Relaxed structures from a DFT study of interstitial H in amorphous In-Ge oxide (In:Ge = 5:1)

They can include metastable forms and reference structures, such as a clean host or a free molecule. Learned potentials proposed many of the starting structures, and made any amorphous part.

A periodic cell (Ge10HIn50O95, charge +1), relaxed in HSE06:
156
Lattice="12.6994 0 0 0 12.6994 0 0 0 12.6994" pbc="T T T"
O 5.216 10.917 0.102
In 9.356 2.953 0.24
In 6.169 3.455 0.172
In 0.237 10.534 0.292
In 8.932 9.267 0.437
O 12.425 12.614 0.54
O 4.113 4.188 0.614
O 0.373 8.467 0.559
O 7.278 0.003 0.906
O 6.814 5.552 0.917
O 9.577 7.037 0.889
In 3.446 2.057 1.142
O 1.542 3.158 1.18
O 0.037 5.886 1.163
O 3.306 9.152 1.164
In 3.367 11.212 1.153
In 12.172 3.883 1.311
Ge 6.403 11.272 1.33
O 7.713 2.738 1.605
In 2.281 5.074 1.555
In 11.463 7.544 1.711
O 10.099 4.346 1.785
O 7.407 9.896 1.772
Ge 11.438 0.419 1.876
O 11.083 2.106 1.851
In 5.075 6.69 1.897
O 10.519 9.461 1.918
O 9.984 12.168 2.032
In 8.534 5.636 2.134
O 2.985 0.247 2.217
O 1.348 10.56 2.202
In 8.382 0.702 2.523
O 2.991 6.741 2.459
In 1.827 8.514 2.579
O 4.812 2.333 2.752
O 5.414 11.437 2.781
O 5.261 8.267 3.268
O 12.27 12.564 3.313
O 5.386 5.132 3.436
O 12.693 7.727 3.418
In 6.596 3.202 3.457
O 7.543 6.853 3.451
O 12.289 3.979 3.587
In 10.116 10.675 3.602
In 1.595 12.081 3.579
In 10.247 3.344 3.79
In 6.693 9.741 3.792
In 4.88 0.602 3.877
O 2.406 4.185 3.856
H 6.036 5.685 3.909
O 8.133 11.349 3.907
O 7.003 1.17 3.982
O 8.341 4.226 3.984
O 10.156 7.019 4.054
O 9.836 1.34 4.206
Ge 0.954 3.549 4.599
O 2.297 9.018 4.734
O 0.86 1.795 4.845
Ge 8.524 7.184 4.827
Ge 11.609 7.745 4.789
O 3.503 12.009 4.781
In 4.118 8.098 4.965
In 4.054 4.339 5.135
O 11.095 9.388 5.074
In 11.715 0.626 5.253
O 7.997 8.796 5.301
In 8.227 0.097 5.488
O 3.77 2.007 5.549
O 10.33 11.803 5.53
O 6.112 3.562 5.564
O 5.306 9.847 5.563
O 0.84 11.926 5.575
O 10.296 3.705 5.9
O 4.417 6.341 5.891
O 5.695 0.072 6.016
In 2.24 0.75 6.234
O 0.863 4.272 6.212
O 8.599 6.105 6.182
O 12.091 6.905 6.217
Ge 4.616 11.387 6.237
In 8.192 3.931 6.291
In 1.512 10.025 6.399
O 8.162 1.756 6.804
In 5.33 2.211 6.947
In 11.646 4.827 6.889
In 10.448 10.314 6.961
O 8.103 11.276 6.989
O 3.015 11.413 7.121
O 11.615 1.187 7.305
O 3.997 4.101 7.319
In 6.961 9.479 7.273
O 12.584 9.635 7.565
In 5.363 5.853 7.72
O 6.68 7.524 7.795
O 1.627 1.814 7.892
O 5.37 10.914 7.891
O 7.076 4.667 8.046
O 2.786 8.754 8.007
O 9.839 8.604 8.11
In 2.06 4.092 8.169
In 8.641 6.779 8.189
In 9.659 1.589 8.269
In 11.945 7.591 8.312
O 10.695 5.921 8.376
O 1.315 6.264 8.478
Ge 12.696 1.758 8.635
In 6.985 12.273 8.565
O 5.78 1.434 8.737
O 12.664 3.609 8.724
O 9.464 3.57 8.86
O 10.945 11.036 8.919
Ge 2.571 7.343 9.04
In 3.516 10.548 9.023
O 4.03 6.357 9.315
O 7.54 10.029 9.265
O 8.73 0.236 9.489
O 1.409 11.102 9.535
Ge 12.508 10.335 9.553
O 11.203 1.76 9.736
O 3.479 12.489 9.921
In 7.792 4.06 9.997
O 12.486 8.636 9.99
In 9.465 10.003 10.025
O 2.805 3.624 10.114
O 0.657 0.854 10.207
In 11.122 4.061 10.184
O 8.193 6.322 10.214
O 4.589 9.485 10.409
In 4.887 1.126 10.591
O 6.304 12.277 10.617
O 2.227 7.789 10.737
O 11.74 6.005 10.866
Ge 1.999 12.529 10.859
O 5.947 4.719 11.023
In 6.455 10.186 11.057
In 3.852 5.125 11.227
O 11.97 11.064 11.191
In 11.534 0.467 11.347
O 10.039 8.637 11.449
In 8.066 0.329 11.536
O 7.596 2.524 11.485
In 9.877 6.592 11.503
In 1.464 3.087 11.621
O 9.491 4.474 11.553
In 6.651 6.609 11.703
In 0.593 6.899 11.799
O 8.499 10.901 11.754
O 12.131 3.182 11.936
O 2.448 1.237 11.965
In 3.678 8.626 11.974
O 1.95 5.319 12.098
O 7.125 8.504 12.12
O 2.087 11.239 12.12
O 9.845 1.037 12.355
O 5.038 1.764 12.48
O 4.652 6.859 12.459

A periodic cell (Ge10HIn50O95, charge +1), relaxed in r2SCAN:
156
Lattice="12.6994 0 0 0 12.6994 0 0 0 12.6994" pbc="T T T"
In 6.226 3.425 0.101
H 3.143 4.468 0.167
O 5.149 10.927 0.152
In 9.395 3.038 0.267
In 8.927 9.322 0.346
O 0.471 8.368 0.531
In 12.68 10.438 0.505
O 3.996 4.189 0.61
O 12.469 12.624 0.688
O 9.523 7.117 0.771
O 7.171 0.082 0.913
O 6.81 5.479 0.928
O 12.487 5.835 0.893
In 3.338 1.841 1.086
O 3.371 9.045 1.231
In 3.269 11.091 1.195
Ge 6.373 11.302 1.342
In 12.389 3.853 1.427
O 7.694 2.763 1.591
O 1.696 3.185 1.591
In 11.444 7.526 1.589
O 10.75 9.615 1.687
O 10.159 4.338 1.792
O 7.472 9.981 1.771
Ge 11.438 0.423 1.994
In 5.208 6.682 2.036
O 9.934 12.229 1.995
O 11.256 2.131 2.075
In 8.59 5.646 2.092
O 1.293 10.422 2.246
O 2.896 0.119 2.268
In 8.297 0.717 2.545
In 2.929 4.623 2.456
O 3.05 6.671 2.536
In 1.818 8.358 2.521
O 4.673 2.289 2.665
O 5.43 11.451 2.831
O 4.956 4.91 3.305
O 7.507 6.881 3.322
O 12.686 7.579 3.295
O 5.295 8.353 3.258
In 6.457 3.317 3.379
O 12.144 12.348 3.419
In 10.181 10.765 3.567
In 10.203 3.291 3.748
In 1.53 11.892 3.653
O 12.223 4.101 3.78
In 6.713 9.831 3.805
In 4.813 0.605 3.875
O 8.298 4.237 3.926
O 10.117 7.042 3.886
O 8.164 11.444 3.896
O 6.922 1.289 3.994
O 9.785 1.284 4.257
O 2.25 4.303 4.416
Ge 8.489 7.211 4.713
Ge 11.605 7.706 4.653
O 2.281 9.006 4.694
O 3.434 11.995 4.809
O 0.761 1.766 4.916
Ge 0.751 3.537 4.895
In 4.137 8.141 4.933
O 11.143 9.376 4.9
O 8.031 8.834 5.207
In 4.134 4.436 5.296
In 11.684 0.575 5.36
In 8.205 0.171 5.507
O 3.748 2.028 5.561
O 6.111 3.613 5.559
O 5.319 9.869 5.563
O 10.311 11.754 5.631
O 0.773 11.86 5.659
O 10.19 3.57 5.88
O 5.639 0.074 5.959
O 4.406 6.431 5.965
O 8.709 6.144 6.086
O 12.098 6.834 6.057
In 2.247 0.685 6.217
In 8.131 3.961 6.201
Ge 4.604 11.363 6.275
In 1.524 9.937 6.41
O 0.522 4.096 6.566
In 11.28 5.008 6.709
O 8.069 1.824 6.876
In 5.411 2.126 6.856
In 10.648 10.171 6.908
O 7.956 11.463 7.013
O 2.97 11.376 7.144
In 7.152 9.549 7.287
O 11.617 1.235 7.397
O 4.064 4.128 7.41
O 12.559 9.303 7.373
In 5.454 5.916 7.704
O 6.68 7.601 7.745
O 1.646 1.702 7.914
O 9.347 8.899 7.935
O 5.324 10.943 7.915
O 7.214 4.785 8.018
O 2.781 8.746 8.023
In 8.619 6.875 8.135
In 2.135 3.908 8.169
In 9.642 1.615 8.312
O 10.657 6.169 8.294
In 12.298 7.431 8.362
O 1.425 6.217 8.465
In 6.903 12.334 8.639
O 5.765 1.489 8.711
Ge 0.04 1.648 8.752
O 9.646 3.658 8.84
O 11.075 10.958 8.897
In 3.521 10.542 9.042
Ge 2.646 7.339 9.055
O 0.404 3.391 9.347
O 4.139 6.405 9.287
O 7.392 10.187 9.324
O 8.769 0.185 9.53
O 1.374 10.999 9.622
O 11.191 1.751 9.818
Ge 12.454 10.314 9.846
In 9.358 10.239 9.937
In 7.926 4.162 9.971
O 3.435 12.447 10.001
O 3.26 3.255 10.07
O 12.521 8.594 10.057
O 8.223 6.385 10.204
O 0.629 0.71 10.255
In 11.226 3.966 10.314
In 4.675 1.356 10.468
O 4.54 9.455 10.45
O 11.856 5.987 10.658
O 6.197 12.443 10.678
O 2.277 7.642 10.771
Ge 1.956 12.37 10.936
O 6.04 4.729 10.993
In 3.971 5.114 10.976
In 6.35 10.306 11.111
In 1.488 2.99 11.323
O 9.98 8.745 11.284
O 7.699 2.598 11.442
In 10.006 6.691 11.355
O 11.858 11.096 11.356
In 8.016 0.412 11.566
In 11.587 0.62 11.562
O 9.585 4.557 11.56
In 6.7 6.65 11.742
O 2.031 4.998 11.8
O 8.438 10.994 11.771
In 0.702 6.675 11.861
O 2.331 1.171 12.016
In 3.703 8.53 12.029
O 12.207 2.975 12.092
O 7.052 8.58 12.153
O 1.958 11.134 12.217
O 4.97 1.853 12.422
O 9.812 1.094 12.479
O 4.676 6.748 12.455

A periodic cell (Ge10HIn50O95, charge +1), relaxed in HSE06:
156
Lattice="12.6994 0 0 0 12.6994 0 0 0 12.6994" pbc="T T T"
In 6.206 3.43 0.095
H 3.233 4.457 0.182
O 5.16 10.929 0.165
In 9.347 3.038 0.275
In 8.928 9.323 0.332
O 0.449 8.361 0.51
In 12.669 10.435 0.506
O 4.046 4.199 0.686
O 12.443 12.616 0.691
O 9.545 7.107 0.777
O 7.199 0.061 0.906
O 6.826 5.494 0.93
O 12.528 5.823 0.941
In 3.337 1.84 1.103
In 3.251 11.085 1.137
O 3.327 9.052 1.19
Ge 6.387 11.296 1.343
In 12.395 3.839 1.427
O 7.655 2.759 1.584
O 1.714 3.195 1.605
In 11.456 7.532 1.566
O 10.741 9.622 1.67
O 10.137 4.312 1.798
O 7.481 9.975 1.762
Ge 11.451 0.436 2.012
O 9.946 12.256 2.017
O 11.282 2.137 2.083
In 8.6 5.641 2.095
In 5.234 6.645 2.066
O 2.896 0.087 2.226
O 1.279 10.411 2.243
In 8.293 0.702 2.547
In 2.904 4.653 2.464
O 3.062 6.688 2.548
In 1.817 8.363 2.523
O 4.699 2.224 2.676
O 5.482 11.452 2.846
O 5.313 8.344 3.245
O 4.945 4.88 3.313
O 7.495 6.826 3.333
O 12.654 7.626 3.287
In 6.452 3.286 3.392
O 12.169 12.36 3.421
In 10.183 10.768 3.553
In 1.549 11.889 3.63
In 10.207 3.295 3.766
O 12.227 4.092 3.785
In 6.719 9.835 3.801
In 4.843 0.573 3.888
O 8.287 4.198 3.934
O 10.083 7.021 3.906
O 8.191 11.432 3.902
O 6.955 1.268 4.006
O 9.825 1.29 4.268
O 2.255 4.303 4.423
Ge 11.566 7.708 4.638
Ge 8.457 7.19 4.722
O 2.3 8.993 4.694
O 3.427 12.004 4.796
O 0.75 1.782 4.939
Ge 0.753 3.545 4.901
In 4.156 8.148 4.914
O 11.066 9.361 4.887
O 7.976 8.803 5.202
In 4.139 4.456 5.3
In 11.698 0.573 5.367
In 8.251 0.176 5.507
O 3.713 2.036 5.595
O 6.096 3.583 5.569
O 5.304 9.882 5.551
O 10.329 11.758 5.64
O 0.795 11.865 5.634
O 10.18 3.626 5.883
O 4.462 6.447 5.944
O 5.603 0.089 5.963
O 12.078 6.835 6.027
O 8.649 6.141 6.103
In 2.237 0.687 6.21
In 8.115 3.953 6.202
Ge 4.603 11.364 6.279
In 1.542 9.95 6.387
O 0.524 4.112 6.566
In 11.293 5.019 6.729
O 8.12 1.826 6.866
In 5.359 2.131 6.867
In 10.649 10.174 6.902
O 7.917 11.469 6.987
O 2.973 11.374 7.133
O 12.558 9.311 7.286
In 7.154 9.55 7.292
O 11.615 1.239 7.41
O 4.042 4.161 7.399
In 5.462 5.938 7.705
O 6.692 7.612 7.786
O 1.63 1.694 7.91
O 9.335 8.907 7.915
O 5.315 10.945 7.915
O 7.193 4.771 8.027
In 8.628 6.879 8.141
O 2.76 8.765 8.053
In 2.132 3.879 8.158
In 9.651 1.643 8.321
O 10.677 6.21 8.284
In 12.314 7.473 8.296
O 1.404 6.25 8.453
In 6.911 12.338 8.63
O 5.744 1.469 8.697
Ge 0.034 1.651 8.761
O 9.657 3.672 8.877
O 11.064 10.921 8.902
In 3.514 10.554 9.043
Ge 2.623 7.349 9.062
O 0.405 3.386 9.35
O 4.121 6.421 9.269
O 7.399 10.206 9.318
O 8.743 0.235 9.514
O 1.365 11.012 9.624
O 11.195 1.754 9.83
In 9.357 10.189 9.933
Ge 12.454 10.325 9.859
O 3.252 3.279 10.045
In 7.927 4.167 9.977
O 12.527 8.606 9.998
O 3.426 12.452 10.01
O 8.232 6.374 10.21
O 0.614 0.702 10.251
In 11.23 3.95 10.35
In 4.698 1.325 10.47
O 4.521 9.493 10.477
O 11.85 5.956 10.724
O 6.211 12.439 10.675
O 2.272 7.616 10.785
In 3.977 5.121 10.936
Ge 1.943 12.388 10.932
O 6.036 4.741 11
In 6.353 10.309 11.103
In 1.511 3.004 11.316
O 9.974 8.72 11.282
O 7.675 2.603 11.442
In 10.005 6.672 11.362
O 11.859 11.096 11.361
In 8.033 0.407 11.55
In 11.593 0.636 11.578
O 9.58 4.542 11.576
O 8.452 10.987 11.747
O 2.081 4.987 11.827
In 6.708 6.648 11.755
In 0.716 6.632 11.887
O 2.316 1.187 12.015
In 3.717 8.493 12.019
O 12.244 2.978 12.093
O 7.069 8.581 12.118
O 1.926 11.161 12.207
O 4.93 1.885 12.4
O 4.692 6.738 12.45
O 9.81 1.119 12.465

A periodic cell (Ge10HIn50O95, charge -1), relaxed in r2SCAN:
156
Lattice="12.6994 0 0 0 12.6994 0 0 0 12.6994" pbc="T T T"
In 6.218 3.409 0.147
O 5.143 10.973 0.143
In 9.35 3.085 0.239
In 8.929 9.335 0.325
O 4.206 4.08 0.504
O 0.461 8.417 0.488
In 12.635 10.457 0.481
O 9.558 7.174 0.687
O 12.447 12.635 0.671
O 7.189 0.066 0.92
O 12.543 5.867 0.886
In 3.447 1.874 1.028
O 6.967 5.524 0.986
In 3.218 11.169 1.109
O 3.407 9.131 1.219
O 1.719 3.247 1.293
In 12.36 3.893 1.419
Ge 6.357 11.31 1.352
O 7.707 2.718 1.615
In 11.484 7.533 1.618
O 10.747 9.665 1.635
O 10.16 4.3 1.762
O 7.436 9.972 1.767
Ge 11.443 0.423 2.004
O 9.926 12.254 2.01
O 11.331 2.127 2.127
In 3.004 4.695 2.147
In 5.364 6.707 2.094
O 2.915 0.179 2.237
In 8.784 5.812 2.219
O 1.323 10.493 2.184
In 8.292 0.739 2.542
O 3.099 6.708 2.451
In 1.894 8.424 2.515
O 4.731 2.295 2.662
O 5.437 11.48 2.854
O 7.595 7.115 3.239
O 4.989 4.943 3.288
O 0.05 7.931 3.314
In 6.487 3.348 3.375
O 10.468 6.692 3.398
O 5.256 8.346 3.354
O 12.154 12.321 3.409
In 10.149 10.72 3.528
In 1.552 11.92 3.635
In 10.213 3.306 3.739
O 12.251 4.099 3.747
In 6.673 9.857 3.822
In 4.819 0.636 3.886
O 8.304 4.287 3.936
O 8.156 11.427 3.905
O 6.942 1.296 4.023
O 2.306 4.226 4.148
O 9.802 1.29 4.274
Ge 11.494 7.594 4.498
O 2.321 9.108 4.681
Ge 0.833 3.535 4.798
O 10.726 9.147 4.85
O 3.398 12.076 4.816
O 0.776 1.759 4.867
Ge 7.588 7.048 4.999
In 4.098 8.141 5.03
In 4.078 4.441 5.233
H 6.255 6.405 5.33
In 11.687 0.555 5.352
O 7.701 8.784 5.355
In 8.222 0.173 5.501
O 3.727 2.081 5.539
O 6.102 3.646 5.548
O 5.214 9.918 5.567
O 10.342 11.696 5.588
O 0.766 11.875 5.65
O 10.211 3.567 5.871
O 12.101 6.815 5.919
O 5.594 0.113 5.99
O 8.777 6.182 6.014
O 4.145 6.412 6.083
In 2.227 0.727 6.209
In 8.152 3.982 6.214
Ge 4.564 11.399 6.299
In 1.509 9.957 6.4
O 0.652 4.126 6.465
In 11.377 5.007 6.589
In 10.587 10.071 6.837
O 8.089 1.834 6.867
In 5.376 2.19 6.861
O 7.936 11.475 7.005
O 12.518 9.242 7.236
O 2.94 11.393 7.156
In 7.084 9.548 7.328
O 11.635 1.257 7.383
O 4.064 4.094 7.398
In 5.373 5.886 7.768
O 6.637 7.555 7.758
O 1.663 1.721 7.926
O 5.301 10.959 7.93
O 7.182 4.784 8.003
O 2.794 8.722 8.038
O 9.305 8.878 7.955
In 8.631 6.846 8.088
O 10.697 6.122 8.204
In 9.648 1.626 8.306
In 2.175 3.936 8.27
In 12.299 7.422 8.316
O 1.421 6.233 8.477
In 6.894 12.369 8.62
O 5.757 1.523 8.702
Ge 0.049 1.687 8.752
O 9.601 3.662 8.836
O 11.069 10.938 8.816
Ge 2.658 7.323 9.106
In 3.493 10.523 9.054
O 0.388 3.424 9.32
O 7.383 10.214 9.319
O 4.092 6.323 9.396
O 8.775 0.188 9.527
O 1.343 11.023 9.56
O 11.182 1.786 9.799
Ge 12.428 10.347 9.82
In 9.354 10.294 9.907
In 7.905 4.187 9.974
O 12.512 8.622 9.988
O 3.425 12.45 9.967
O 0.598 0.718 10.24
O 3.262 3.236 10.151
O 8.233 6.411 10.163
In 11.221 4.011 10.274
In 4.641 1.382 10.455
O 4.554 9.47 10.46
O 11.826 6.042 10.614
O 6.197 12.455 10.643
O 2.267 7.776 10.78
Ge 1.94 12.409 10.894
O 6.073 4.758 11.019
In 6.354 10.335 11.111
O 9.98 8.805 11.234
In 3.962 5.057 11.267
In 9.995 6.745 11.318
O 11.822 11.134 11.315
O 7.697 2.613 11.454
In 1.51 3.078 11.511
O 9.587 4.588 11.525
In 7.993 0.435 11.57
In 11.578 0.692 11.567
O 1.924 5.124 11.618
In 6.765 6.632 11.801
In 0.663 6.769 11.814
O 8.428 11.021 11.763
O 2.349 1.171 11.993
O 12.163 2.99 12.076
In 3.76 8.514 12.051
O 7.059 8.594 12.125
O 1.913 11.155 12.15
O 5.084 1.698 12.416
O 9.797 1.127 12.49
O 4.745 6.773 12.554

A periodic cell (Ge10HIn50O95, charge -1), relaxed in HSE06:
156
Lattice="12.6994 0 0 0 12.6994 0 0 0 12.6994" pbc="T T T"
In 6.193 3.352 0.14
O 5.161 10.972 0.159
In 9.332 3.076 0.274
In 8.942 9.332 0.31
O 4.234 4.103 0.538
O 0.437 8.4 0.481
In 12.632 10.444 0.488
O 9.595 7.18 0.695
O 12.401 12.618 0.657
O 7.206 0.065 0.921
In 3.423 1.858 1.018
O 12.595 5.844 0.957
O 6.938 5.664 1.078
In 3.222 11.143 1.077
O 3.399 9.11 1.199
O 1.722 3.21 1.333
In 12.35 3.874 1.427
Ge 6.374 11.313 1.36
O 7.661 2.74 1.614
In 11.504 7.515 1.636
O 10.742 9.669 1.64
O 10.106 4.325 1.779
O 7.459 9.981 1.75
Ge 11.421 0.445 1.988
O 11.238 2.144 2.05
In 5.222 6.675 2.014
O 9.922 12.262 2.051
O 2.931 0.152 2.182
In 2.976 4.643 2.188
O 1.335 10.495 2.18
In 8.77 5.875 2.255
O 3.041 6.673 2.363
In 8.287 0.74 2.549
In 1.896 8.425 2.522
O 4.731 2.258 2.654
O 5.473 11.461 2.863
O 4.937 4.928 3.3
O 7.902 7.349 3.344
O 0.04 8.03 3.331
O 5.322 8.241 3.349
In 6.456 3.355 3.385
O 10.584 6.605 3.401
O 12.2 12.427 3.385
In 10.111 10.685 3.518
In 1.557 11.975 3.578
In 10.173 3.347 3.743
O 12.237 4.034 3.726
In 6.715 9.791 3.795
In 4.845 0.609 3.873
O 8.254 4.328 3.945
O 8.153 11.407 3.918
O 6.954 1.298 4.02
O 2.273 4.258 4.201
O 9.808 1.322 4.278
Ge 11.502 7.6 4.5
O 2.362 9.038 4.668
Ge 0.799 3.549 4.828
O 3.378 12.105 4.785
O 0.768 1.781 4.904
O 10.649 9.105 4.851
Ge 7.673 7.092 5.045
In 4.156 8.132 5.027
H 6.35 6.373 5.25
In 11.688 0.564 5.338
In 4.065 4.454 5.255
In 8.231 0.179 5.498
O 7.64 8.82 5.451
O 5.183 9.936 5.495
O 10.372 11.682 5.547
O 3.708 2.097 5.554
O 6.083 3.634 5.557
O 0.784 11.888 5.598
O 10.171 3.629 5.86
O 12.104 6.814 5.92
O 5.565 0.119 5.97
O 8.803 6.201 6.099
O 4.227 6.418 6.08
In 2.224 0.738 6.186
In 8.118 3.996 6.228
In 1.524 9.986 6.308
Ge 4.566 11.393 6.269
O 0.585 4.139 6.483
In 11.323 5.036 6.631
In 10.587 10.086 6.827
O 8.117 1.846 6.853
In 5.338 2.192 6.858
O 7.927 11.504 7.005
O 12.535 9.283 7.135
O 2.948 11.371 7.118
O 11.621 1.257 7.381
O 4.033 4.112 7.4
In 7.08 9.562 7.367
In 5.391 5.893 7.792
O 6.666 7.548 7.807
O 1.644 1.712 7.91
O 5.303 10.935 7.893
O 7.148 4.735 8.035
O 9.308 8.913 7.963
In 8.665 6.887 8.141
O 2.792 8.704 8.067
O 10.743 6.193 8.235
In 12.368 7.469 8.195
In 9.646 1.665 8.304
In 2.165 3.917 8.271
O 1.43 6.23 8.465
In 6.901 12.378 8.619
O 5.712 1.482 8.673
Ge 0.039 1.676 8.747
O 11.066 10.915 8.82
O 9.624 3.69 8.864
In 3.49 10.513 9.024
Ge 2.658 7.305 9.12
O 0.403 3.398 9.341
O 7.387 10.241 9.328
O 4.094 6.314 9.408
O 8.748 0.257 9.513
O 1.347 10.999 9.569
O 11.186 1.787 9.798
Ge 12.429 10.331 9.817
O 12.507 8.608 9.902
In 9.36 10.243 9.904
In 7.919 4.192 10.002
O 3.408 12.434 9.955
O 3.277 3.231 10.146
O 0.571 0.671 10.21
O 8.251 6.4 10.191
In 11.227 3.987 10.318
In 4.627 1.353 10.433
O 4.534 9.513 10.477
O 6.202 12.454 10.639
O 11.825 5.981 10.722
O 2.244 7.737 10.791
Ge 1.923 12.389 10.877
O 6.101 4.767 11.085
In 6.353 10.342 11.114
O 9.98 8.778 11.23
In 3.979 5.039 11.28
In 10.009 6.724 11.34
O 11.839 11.104 11.316
O 7.677 2.603 11.464
In 1.513 3.063 11.476
O 9.575 4.557 11.55
In 8.007 0.428 11.552
In 11.572 0.682 11.556
O 1.95 5.086 11.639
O 8.45 11.018 11.741
In 6.775 6.644 11.84
In 0.68 6.707 11.863
O 2.313 1.164 11.966
In 3.727 8.513 12.021
O 12.19 2.978 12.081
O 7.084 8.605 12.092
O 1.906 11.157 12.149
O 5.024 1.695 12.389
O 9.794 1.136 12.466
O 4.731 6.791 12.505

A periodic cell (Ge10HIn50O95, charge -1), relaxed in r2SCAN:
156
Lattice="12.6994 0 0 0 12.6994 0 0 0 12.6994" pbc="T T T"
In 6.195 3.442 0.14
O 5.135 10.972 0.144
O 11.786 6.095 0.18
In 9.384 3.054 0.253
In 8.863 9.337 0.338
O 4.183 4.138 0.531
O 0.522 8.416 0.493
In 0.003 10.499 0.506
O 12.468 12.686 0.638
O 7.215 0.046 0.898
O 6.891 5.513 0.926
O 9.381 7.245 0.893
In 3.469 1.835 1.022
O 1.744 3.078 1.125
In 12.331 4.133 1.205
O 3.376 9.096 1.224
In 3.243 11.132 1.159
Ge 6.351 11.315 1.349
In 11.396 7.698 1.449
O 7.739 2.734 1.604
O 10.764 9.745 1.653
O 10.201 4.347 1.808
O 7.423 9.97 1.758
Ge 11.527 0.549 1.996
In 2.763 4.704 2.037
O 10.006 12.37 2.006
H 0.712 5.235 2.105
In 8.619 5.671 2.139
In 5.264 6.65 2.066
O 2.894 0.145 2.238
O 11.504 2.258 2.193
O 1.292 10.445 2.246
In 8.303 0.73 2.528
O 3.072 6.685 2.535
In 1.816 8.361 2.466
O 4.792 2.208 2.63
O 5.46 11.468 2.862
O 12.606 7.593 3.142
O 4.998 4.892 3.243
O 7.52 6.962 3.309
O 5.292 8.36 3.259
In 6.488 3.317 3.371
O 12.184 12.364 3.398
In 10.261 10.848 3.547
In 1.563 11.907 3.663
In 10.237 3.284 3.792
In 6.731 9.828 3.808
In 4.834 0.614 3.917
O 8.331 4.254 3.893
O 8.222 11.439 3.862
O 6.985 1.281 4.024
O 2.32 4.14 4.107
O 10.111 6.945 4.088
O 9.862 1.279 4.302
O 12.137 4.206 4.252
Ge 11.651 7.711 4.605
O 2.243 8.983 4.666
Ge 8.43 7.22 4.756
O 3.435 11.976 4.793
O 0.815 1.716 4.892
Ge 0.905 3.483 4.894
In 4.111 8.133 4.912
O 11.186 9.38 4.867
In 4.109 4.47 5.159
O 8.024 8.86 5.251
In 11.715 0.57 5.376
In 8.236 0.166 5.5
O 3.718 1.99 5.531
O 6.093 3.603 5.529
O 5.308 9.851 5.547
O 10.347 11.733 5.647
O 0.771 11.822 5.67
O 12.416 6.878 5.904
O 5.616 0.072 5.972
O 10.119 3.59 5.956
O 4.391 6.422 5.952
O 8.317 6.133 6.091
In 8.095 3.961 6.242
In 2.256 0.637 6.255
In 11.514 5.005 6.321
Ge 4.609 11.339 6.268
In 1.49 9.868 6.412
O 0.8 4.085 6.564
O 8.056 1.796 6.885
In 5.33 2.191 6.871
In 10.637 10.121 6.906
O 7.945 11.444 6.983
O 2.969 11.309 7.115
O 4.06 4.107 7.327
In 7.134 9.523 7.315
O 11.668 1.266 7.395
O 12.542 9.254 7.441
In 5.414 5.89 7.733
O 10.608 6.175 7.79
O 6.632 7.598 7.872
O 2.849 8.68 7.949
O 5.338 10.921 7.904
O 1.706 1.638 7.97
O 9.337 8.855 7.955
O 7.145 4.73 8.065
In 8.6 6.803 8.129
In 9.665 1.674 8.276
In 2.202 3.923 8.283
In 12.238 7.292 8.363
O 1.448 6.204 8.479
In 6.915 12.377 8.598
O 5.676 1.477 8.698
Ge 0.087 1.642 8.782
O 9.587 3.67 8.888
O 11.047 10.906 8.909
Ge 2.698 7.303 9.036
In 3.528 10.469 9.007
O 7.42 10.219 9.312
O 0.445 3.351 9.377
O 4.115 6.303 9.365
O 8.74 0.29 9.509
O 1.376 10.914 9.577
O 11.199 1.749 9.805
Ge 12.456 10.263 9.815
O 3.435 12.381 9.913
In 7.889 4.171 10.016
In 9.365 10.098 9.954
O 12.48 8.538 10.06
O 0.565 0.586 10.236
O 3.238 3.322 10.178
In 11.231 3.968 10.236
O 11.767 6.032 10.216
O 8.297 6.388 10.221
O 4.566 9.454 10.446
In 4.593 1.344 10.474
O 6.195 12.445 10.635
O 2.29 7.802 10.694
Ge 1.969 12.353 10.873
O 6.038 4.777 11.017
In 6.346 10.353 11.081
In 3.903 5.108 11.302
O 11.852 11.037 11.339
O 10.017 8.687 11.363
In 7.993 0.442 11.542
In 11.508 0.517 11.488
O 7.69 2.616 11.488
In 10.076 6.613 11.484
In 0.557 6.888 11.546
In 1.524 3.084 11.55
O 9.602 4.54 11.557
In 6.727 6.663 11.734
O 8.479 11.009 11.736
O 1.841 5.215 11.783
O 2.458 1.142 11.862
In 3.716 8.547 12.033
O 12.147 3.102 12.052
O 7.034 8.617 12.078
O 1.945 11.138 12.178
O 5.098 1.723 12.408
O 9.817 1.112 12.47
O 4.711 6.81 12.535
